Simulation summary

## otherwise H-covered Si(001)-2×1 with rebonded SB steps, reaction NH3(g) → NH2* + H* (dissociative adsorption) at two neighbouring rebonded atoms at a step's foot (bare Si and bare Si), 4.73 nm² cell
transition-state theory on RPBE//r2SCAN+rVV10 results
remark: r2SCAN+rVV10 missed its lab check on barriers
log10 of the rate constant of crossing the barrier in s⁻¹ (from the adsorbed state, 400 °C): 10.8
log10 of the rate constant of crossing the barrier in s⁻¹ (from the adsorbed state, 600 °C): 11.2
log10 of the rate constant of crossing the barrier in s⁻¹ (from the adsorbed state, 800 °C): 11.5
log10 of the rate constant of crossing the barrier in s⁻¹ (from the adsorbed state, 1000 °C): 11.7

## hydroxylated monoclinic HfO2(-111), with 2.3 terminal OH and 2.3 bridging OH per nm², reaction O-H* + Hf(OiPr)4 → O-Hf(OiPr)3* + iPrOH (first ligand exchange), 1.31 nm² cell
transition-state theory on RPBE//r2SCAN+rVV10 results
remark: r2SCAN+rVV10 missed its lab check on barriers; the products lie above the transition state
log10 of the rate constant of crossing the barrier in s⁻¹ (from the adsorbed state, 100 °C): 5.7
log10 of the rate constant of crossing the barrier in s⁻¹ (from the adsorbed state, 200 °C): 7.2
log10 of the rate constant of crossing the barrier in s⁻¹ (from the adsorbed state, 300 °C): 8.1

## a-Si₃N₄ surface at coverages of 4.3 nm⁻² for NH₂ and 4.3 nm⁻² for NH, etch step (*N)3Si(NH2) + HF(g) + NH3(g) → (*N)3SiF + NH3(g) + NH3(g) (HF replacing NH2, with NH3 as the proton's relay), Si center with Si-N distances of 1.72, 1.75, 1.77 and 1.77 Å before reaction, 1.72 Å bond cleaved, 1.16 nm² simulation cell
transition-state theory on HSE06-D3(BJ)//r2SCAN+rVV10 results
remark: r2SCAN+rVV10 missed its lab check on barriers; a lower adsorbed state, with the proton already passed, may exist; a proton is already shared or passed in the adsorbed state; its edge-sharing tetrahedra may be unusually reactive; one patch of a glass that a learned potential made; one site of one small amorphous model; the surface is metastable, as it has a lower form
log10 of the rate constant of crossing the barrier in s⁻¹ (from the adsorbed state, 25 °C): -11.2
log10 of the rate constant of crossing the barrier in s⁻¹ (from the adsorbed state, 250 °C): -1.1
log10 of the rate constant of crossing the barrier in s⁻¹ (from the adsorbed state, 600 °C): 4.3

## otherwise H-passivated Si(001)-2×1 surface with Ge as the topmost atomic layer, reaction Cl* + H* → HCl(g) (recombinative desorption; both atoms leave one Ge atom) with both atoms from the first of two neighbouring top atoms that aren't dimerised (GeH-Cl and GeH-H), 2.36 nm² slab cell
transition-state theory on r2SCAN+rVV10 results
remark: this method missed its lab check on barriers
log10 of the rate constant of crossing the barrier in s⁻¹ (400 °C): 0.4
log10 of the rate constant of crossing the barrier in s⁻¹ (600 °C): 3.5
log10 of the rate constant of crossing the barrier in s⁻¹ (800 °C): 5.4
log10 of the rate constant of crossing the barrier in s⁻¹ (1000 °C): 6.8

## hydroxylated bixbyite Y₂O₃(111) with 3.1 bridging OH/nm², reaction O-H* + HfCl4 → O-HfCl3* + HCl (first ligand exchange), 1.94 nm² slab cell
transition-state theory on HSE06-D3(BJ)//r2SCAN+rVV10 results
remark: r2SCAN+rVV10 missed its lab check on barriers; a barrierless path may exist; a lower path may exist; the products lie above the transition state; the saddle may be that of another motion
log10 of the rate constant of crossing the barrier in s⁻¹ (from the adsorbed state, 100 °C): -7.9
log10 of the rate constant of crossing the barrier in s⁻¹ (from the adsorbed state, 200 °C): -3.3
log10 of the rate constant of crossing the barrier in s⁻¹ (from the adsorbed state, 300 °C): -0.3
log10 of the rate constant of crossing the barrier in s⁻¹ (from the adsorbed state, 400 °C): 1.8

## amorphous SiO2 with 4.1 OH per nm², reaction O-H* + (O)2HfCl2* → (O)3HfCl* + HCl (later ligand exchange; following O-H* + HfCl4 → O-HfCl3* + HCl and then O-H* + O-HfCl3* → (O)2HfCl2* + HCl; the grafted Hf is bonded to two O and one OH of the surface), 1.45 nm² cell
transition-state theory on HSE06-D3(BJ)//r2SCAN+rVV10 results
remark: r2SCAN+rVV10 missed its lab check on barriers; one patch of a glass that a learned potential made; the products lie above the transition state
log10 of the rate constant of crossing the barrier in s⁻¹ (100 °C): 1.2
log10 of the rate constant of crossing the barrier in s⁻¹ (200 °C): 3.7
log10 of the rate constant of crossing the barrier in s⁻¹ (300 °C): 5.4
log10 of the rate constant of crossing the barrier in s⁻¹ (400 °C): 6.6

## hydrogen-covered germanium (110) surface, reaction H* + H* → H2(g) (recombinative desorption) at two top atoms that surface each other across a trough (Ge-H and Sn-H), 1.36 nm² slab cell
transition-state theory on RPBE//r2SCAN+rVV10 results
remark: r2SCAN+rVV10 missed its lab check on barriers
log10 of the rate constant of crossing the barrier in s⁻¹ (300 °C): 5.7
log10 of the rate constant of crossing the barrier in s⁻¹ (400 °C): 7.1
log10 of the rate constant of crossing the barrier in s⁻¹ (500 °C): 8.0

## otherwise H-covered 4H-SiC(000-1), reaction SiH3* + H* → SiH2* + H2(g) (elimination from an adsorbed fragment; the group's H leaves with the other site's H) at two neighbouring top atoms (C-SiH3 and C-H), 0.98 nm² cell
transition-state theory on HSE06-D3(BJ)//r2SCAN+rVV10 with a CCSD(T) cluster correction results
remark: not checked against measurements
log10 of the rate constant of crossing the barrier in s⁻¹ (1100 °C): -1.3
log10 of the rate constant of crossing the barrier in s⁻¹ (1350 °C): 1.0
log10 of the rate constant of crossing the barrier in s⁻¹ (1600 °C): 2.6

## otherwise clean GaN(10-10), with one Al atom in the nearest like top site that isn't bonded to the site, reaction CH3* + H* → CH4(g) (recombinative desorption) at two bonded surface atoms (Ga-CH3 and N-H), 1.32 nm² cell
transition-state theory on RPBE//r2SCAN+rVV10 results
remark: r2SCAN+rVV10 missed its lab check on barriers
log10 of the rate constant of crossing the barrier in s⁻¹ (700 °C): 1.6
log10 of the rate constant of crossing the barrier in s⁻¹ (900 °C): 3.6
log10 of the rate constant of crossing the barrier in s⁻¹ (1100 °C): 5.0

## hydroxylated β-Ga2O3(010), with 5.8 terminal OH and 5.8 bridging OH per nm², reaction OH* + EtSH → SEt* + H2O (surface group's replacement), 1.37 nm² cell
transition-state theory on HSE06-D3(BJ)//r2SCAN+rVV10 results
remark: not checked against measurements; the products lie above the transition state
log10 of the rate constant of crossing the barrier in s⁻¹ (from the adsorbed state, 400 °C): 10.6

## otherwise H-covered Ge(001)-2×1 with its in-plane lattice constant strained by −1.5%, reaction Cl* + H* → HCl(g) (recombinative desorption; both atoms leave one Ge atom) with both atoms from the first of two neighbouring top atoms that aren't dimerised (GeH-Cl and GeH-H), 2.48 nm² slab cell
transition-state theory on ωB97M-V//r2SCAN+rVV10 results
remark: r2SCAN+rVV10 missed its lab check on barriers
log10 of the rate constant of crossing the barrier in s⁻¹ (300 °C): -4.9
log10 of the rate constant of crossing the barrier in s⁻¹ (400 °C): -2.1
log10 of the rate constant of crossing the barrier in s⁻¹ (500 °C): 0.0

## clean Si(001)-2×1 whose outermost atomic layer is Ge, reaction As (adatom) + Ge (top layer) → As (top layer) + Ge (adatom) (an adatom's exchange into the top layer), 2.36 nm² slab cell
transition-state theory on HSE06-D3(BJ)//r2SCAN+rVV10 results
remark: not checked against measurements
log10 of the rate constant of crossing the barrier in s⁻¹ (400 °C): 7.6
log10 of the rate constant of crossing the barrier in s⁻¹ (600 °C): 8.8
log10 of the rate constant of crossing the barrier in s⁻¹ (800 °C): 9.5
log10 of the rate constant of crossing the barrier in s⁻¹ (1000 °C): 10.1

## bare Si₀.₇₅Ge₀.₂₅(001)-2×1 surface, epitaxially strained to silicon (−1.0%), reaction GeH4(g) → GeH3* + H* (dissociative adsorption; GeH3 goes to the Ge atom and H to the Si atom) at the two atoms of one dimer (bare Si and bare Ge), 2.36 nm² slab cell
transition-state theory on HSE06-D3(BJ)//r2SCAN+rVV10 results
remark: r2SCAN+rVV10 missed its lab check on barriers; one random arrangement of the alloy; other bonds change too
log10 of the rate constant of crossing the barrier in s⁻¹ (from the adsorbed state, 800 °C): 10.5
log10 of the rate constant of crossing the barrier in s⁻¹ (from the adsorbed state, 1000 °C): 10.9